DFT results

r-BN (R3m), sheet, 2 layers | rev-vdW-DF2 | harmonic mean of the directional hole effective masses 1.314 m_e
WSSe (No. 164), isolated sheet, 2 layers thick | DFT-LDA | harmonic mean of the directional hole effective masses 0.665 m_e
CdGaAlTe4 (C2) | GGA-PBE | harmonic mean of the directional hole effective masses 0.262 m_e
In2Ga4As3P3 (No. 8) | GGA-PBEsol | harmonic mean of the directional hole effective masses 0.103 m_e | enthalpy of mixing ΔH_mix from the Cm end members InGa2P3 and InGa2As3 5.512 meV atom⁻¹
Li3InCo2O6 (No. 12) | DFT-LDA (remark: doubtful) | harmonic mean of the directional hole effective masses 4.355 m_e
LuAsO4 (I41/amd) | r²SCAN (remark: doubtful) | harmonic mean of the directional hole effective masses 3.388 m_e
Sc3GaBAl3N8 (Pm) | mBJ | harmonic mean of the directional hole effective masses 1.628 m_e
Sc2InAlGaN5 (No. 8) | r2SCAN+D3(BJ) | harmonic mean of the directional hole effective masses 0.532 m_e
CdPb3S2Se2 (No. 139) | r²SCAN | harmonic mean of the directional hole effective masses 0.134 m_e
Zr8S12TeSe3, isolated sheet | GGA-PBEsol | harmonic mean of the directional hole effective masses 0.192 m_e | mixing energy relative to isostructural Zr2S3Se and Zr2S3Te sheets 0.934 meV atom⁻¹
LaLu5Sc2O12 (No. 8) | GGA-PBE (remark: doubtful) | harmonic mean of the directional hole effective masses 2.286 m_e
Sn4Hf3GeN8 (No. 6) | DFT-LDA | harmonic mean of the directional hole effective masses 0.642 m_e | enthalpy of mixing ΔH_mix from the Ima2 end members SnGeN2 and SnHfN2 2.655 meV atom⁻¹
Sr4ZrSn3O12 (P4/m) | DFT-LDA (remark: doubtful) | harmonic mean of the directional hole effective masses 1.978 m_e
Li4Ga2AlInO8 (No. 5) | AM05 | harmonic mean of the directional hole effective masses 1.800 m_e
smithsonite (ZnCO3) (R-3c) | PBE+D3(BJ) | harmonic mean of the directional hole effective masses 1.688 m_e
Hf2ZrSnO8 (No. 1) | GGA-PBE (remark: doubtful) | harmonic mean of the directional hole effective masses 2.690 m_e
WMoTe4 (Cm) | rev-vdW-DF2 | harmonic mean of the directional hole effective masses 1.518 m_e
YCl3 (No. 12), isolated sheet, 1 ML | LDA (VWN) | harmonic mean of the directional hole effective masses 2.873 m_e
HfSiSn2O8 (No. 71) | AM05 | harmonic mean of the directional hole effective masses 1.693 m_e
ordered WSe0.5Te1.5 (No. 12) | rev-vdW-DF2 (remark: doubtful) | harmonic mean of the directional hole effective masses 1.633 m_e
BP (No. 194), isolated sheet, 4 layers thick | rVV10 (remark: doubtful: the gap is so narrow that the bands may be inverted) | harmonic mean of the directional hole effective masses 0.169 m_e
BaCaW2O8 (No. 82) | GGA-PBEsol (remark: doubtful) | harmonic mean of the directional hole effective masses 2.362 m_e
ordered In1.5Al0.5O3 (No. 8) | GGA-PBEsol (remark: doubtful) | harmonic mean of the directional hole effective masses 3.506 m_e
La8O4Se3S5 (No. 1) | PBE+D3(BJ) (remark: doubtful) | harmonic mean of the directional hole effective masses 0.829 m_e
SnZnSe2 (No. 160) | DFT-LDA (remark: doubtful: the gap is so narrow that the bands may be inverted) | harmonic mean of the directional hole effective masses 0.303 m_e
MoSeTe (No. 12) | rev-vdW-DF2 | harmonic mean of the directional hole effective masses 1.554 m_e
LaBiAl2O6 (No. 123) | TPSS | harmonic mean of the directional hole effective masses 1.148 m_e
Al3In2P3Sb2 (No. 8) | r²SCAN (remark: doubtful) | harmonic mean of the directional hole effective masses 0.230 m_e
SnSSe (Cm), sheet, 2 layers | DFT-LDA | harmonic mean of the directional hole effective masses 0.392 m_e
Hf2SnS6 (No. 12), isolated sheet, 1 ML | r2SCAN+D3(BJ) | harmonic mean of the directional hole effective masses 0.433 m_e
GeSi2O6 (No. 21) | GGA-PBEsol (remark: doubtful) | harmonic mean of the directional hole effective masses 2.829 m_e
Sn3S2Se4 (No. 8) | r2SCAN+D3(BJ) | harmonic mean of the directional hole effective masses 0.476 m_e